Calculated properties

r2SCAN meta-GGA run on Th solute atom at the Σ3 (111) symmetric tilt grain boundary about [1-10] in fcc Ir, one solute atom per 0.77 nm² (remark: this method missed its lab check) finished: segregation energy at the most stable site, relative to a substitutional site in bulk Ir (negative = favorable segregation) = -0.21 eV